orthorhombic antipolar HfO₂ (space group No. 61, Pbca) containing iron on 18.8% of its cation sites and charge-balancing oxygen vacancies on 4.69% of its O sites, fully relaxed, single Hf₂₆Fe₆O₆₁ SQS; r²SCAN+rVV10 (remark: not checked against measurements); shortest lattice parameter of the pseudocubic cell 4.977 Å; intermediate pseudocubic lattice parameter 5.035 Å; max(a_pc, b_pc, c_pc) 5.181 Å
methylated amorphous SiO2 (a model of SiOCH), with 2.8 Si-CH3 and 1.4 OH per nm², reaction O-H* + Ru(EtCp)(NC4H4) → O-Ru(EtCp)* + pyrrole (Ru(EtCp)(NC4H4) = (ethylcyclopentadienyl)(pyrrolyl)ruthenium), 1.45 nm² cell; r²SCAN+rVV10 (remark: this method missed its lab check on barriers; one patch of a glass that a learned potential made; the slab may have a lower form); energy barrier with respect to the adsorbed state 1.21 eV; E_TS relative to the separated reactants 0.15 eV
H-capped silicon (100)-(2×1) surface, one H on each atom of the dimers, butanethiol adsorbed, 1.18 nm² supercell; HSE06-D3(BJ)//r²SCAN+rVV10 (remark: not checked against measurements); molecular adsorption energy, E(surface + molecule) − E(surface) − E(molecule) -0.49 eV
hexagonal GaN, Sb at the N position (Sb(N)), lowest-energy structure taken separately for each charge; HSE06 (remark: not checked against measurements); lowest eigenvalue of the elastic dipole tensor in charge state +1, with the Fermi level at the VBM (positive for lattice expansion) 25.2 eV; intermediate principal value of the elastic dipole tensor (positive = expansive) for charge state +1, Fermi level at the VBM 31.0 eV; most positive principal value of the elastic dipole tensor for charge state +1, Fermi level pinned at the VBM (positive for an expansive defect) 31.5 eV
amorphous Si₃N₄ film surface with NH₂ and NH site densities of 4.3 and 4.3 nm⁻², respectively, inhibitor layer of methanethiol (bound by MeSH + NH2* → CH3S* + NH3), 1.16 nm² supercell, coverage of 0.9 molecules/nm²; r²SCAN+rVV10 (remark: one patch of a glass that a learned potential made; the slab has a lower form; this layer may not form); covered area fraction (van der Waals spheres) 0.16; largest opening diameter 9.6 Å; average adsorbate height above the surface (to the top atom of each molecule) 1.5 Å
monoclinic ZrO₂ (#14), Ru at the Zr position (Ru(Zr)), spin magnetic moments of 2 and 1 μB in charge states 0 and -1, respectively; DD-r²SCAN (remark: the host also self-traps holes; from an extrapolated curve; such barriers missed their lab check, and real ones can be far lower); E_b,p (classical, CC diagram, q = -1 before capture) 1.59 eV
polar orthorhombic Hf₀.₅Zr₀.₅O₂ with Ge substituting for 6.25% of the cations, (111) film, +2% biaxial strain, one Hf₁₅Zr₁₅Ge₂O₆₄ SQS; r²SCAN (remark: not checked against measurements); cell parameter a 5.354 Å; unit-cell parameter b 5.066 Å; cell length c 5.085 Å
MnP-type NiSi (110) twin boundary with Ru in place of Ni, GB solute coverage = 1.47 atoms nm⁻²; PBEsol + Landauer transport (remark: the same calculation in r2SCAN missed its lab check on pure metals' clean boundaries; may not be converged); additional specific resistance due to the solute 0.25 fΩ m²; Sharvin-corrected specific resistance 1.40 fΩ m²; average probability of electron reflection 46.3 %; area-normalized Landauer conductance 0.3314 ×10¹⁵ S/m²